Rb2TlAlO4 in I-4 was studied in r2SCAN, where its electron effective mass equals 0.53 m_e.
Within r2SCAN, Al2Sn2S5 in #33 is found to have an electron effective mass of 0.71 m_e.
Within r2SCAN, beta-LiZnPO4·H2O is found to have an electron effective mass of 0.53 m_e.
Within r2SCAN, Ho3Cu3Sb4 in #220 is found to have an electron effective mass of 0.27 m_e.
Within r2SCAN, SrCaCuO3 in #12 is found to have an electron effective mass of 1.90 m_e.
Within r2SCAN, Ti3SnO8 in #3 is found to have an electron effective mass of 1.70 m_e.
Ga2Te3 in I41md was studied in r2SCAN+rVV10, where its electron effective mass equals 0.40 m_e. Experiment gives Ga2Te3 (α, cubic, F-43m) an electron mass of 0.39 m_e.
Within r2SCAN, K2Cr2GeS6 in #12 is found to have an electron effective mass of 1.90 m_e.
Within r2SCAN+U, La2NiCoO6 in R-3 is found to have an electron effective mass of 1.10 m_e.
Within r2SCAN, SrZnOSe in #36 is found to have an electron effective mass of 0.25 m_e.
Within r2SCAN+rVV10, Fr2KI3 in #164 is found to have an electron effective mass of 0.34 m_e.
SrCu2(BO3)2 in #121 was studied in r2SCAN, where its electron effective mass equals 3.60 m_e.
Within r2SCAN, LiSr3SbO6 in R-3c is found to have an electron effective mass of 0.43 m_e.
hilgardite-type Ca2B5O9Br was studied in r2SCAN, where its electron effective mass equals 0.65 m_e.
Within r2SCAN+rVV10, CsSnBi in #186 is found to have an electron effective mass of 0.26 m_e.
Within r2SCAN, CaZr2F10 in C2/c is found to have an electron effective mass of 4.20 m_e.
Within r2SCAN, Pb3O(OH)2I2 in #12 is found to have an electron effective mass of 0.45 m_e.
K3Pm2TbS6 in #12 was studied in r2SCAN+rVV10, where its electron effective mass equals 0.56 m_e.
Within r2SCAN, ZrS in #109 is found to have an electron effective mass of 0.38 m_e.
Ba2PrRuO6 in #12 was studied in r2SCAN, where its electron effective mass equals 0.89 m_e.
Within r2SCAN, CaAgGe2O6 in #15 is found to have an electron effective mass of 21.00 m_e.
RbHg2BSe4 in #23 was studied in r2SCAN+rVV10, where its electron effective mass equals 0.17 m_e.
Within r2SCAN+U, MnInCl2F in #123 is found to have an electron effective mass of 0.29 m_e.
Bi17W3O34 in #1 was studied in r2SCAN+U, where its electron effective mass equals 3.50 m_e.
Within r2SCAN+rVV10, Cs3AsSe4 in Pnma is found to have an electron effective mass of 1.20 m_e.
Within r2SCAN+U, Y4Ni3MnO12 in #2 is found to have an electron effective mass of 0.98 m_e.
Within r2SCAN, TiSnO4 in #65 is found to have an electron effective mass of 0.79 m_e.
perovskite TlCrO3 was studied in r2SCAN+U, where its electron effective mass equals 0.37 m_e.
Rb3CaNi2F9 in P-3m1 was studied in r2SCAN+U, where its electron effective mass equals 24.00 m_e.
BaCd2CoF8 in P2/m was studied in r2SCAN+U, where its electron effective mass equals 0.52 m_e.
Within r2SCAN+U+rVV10, MnBC5O5Cl2 in #43 is found to have an electron effective mass of 2.90 m_e.
Within r2SCAN+rVV10, Ag(NH3)I in P21/m is found to have an electron effective mass of 0.32 m_e.